First-principles data

We ran SevenNet-l3i5 (machine-learned potential) on Pb$_{3}$ZrTi$_{2}$O$_{9}$ (space group P4mm, #99) (biaxial ε$_{∥}$ = +1.5%, (001) plane) and found that its volume per atom is 14 Å³ per atom.
When Au3Ag2Cu2Al2 (space group P3m1) is calculated with DFT-PBEsol, the volume per atom is 15 Å³ per atom.
We ran DFT (LDA) on 2H-tungsten(IV) telluride and found that its volume per atom is 24 Å³ per atom.
When RuCuAl (space group F-43m, #216) (biaxial ε$_{∥}$ = -1.5%, (111) plane) is calculated with RPBE, the volume per atom is 15 Å³ per atom.